Compound & Symmetry & Method & Result \\
\hline
S2 Sc2 Se1 & Immm, orthorhombic & r²SCAN & Sc root mean square displacement (1D RMSD) at 298 K 0.087 Å; Se root mean square displacement (1D RMSD) at 298 K 0.117 Å; S root mean square displacement (1D RMSD) at 298 K 0.086 Å \\
Bi10 Mo3 O24 & C2, monoclinic & r²SCAN & Bi root mean square displacement (1D RMSD) at 298 K 0.094 Å; Mo root mean square displacement (1D RMSD) at 298 K 0.102 Å; O root mean square displacement (1D RMSD) at 298 K 0.135 Å \\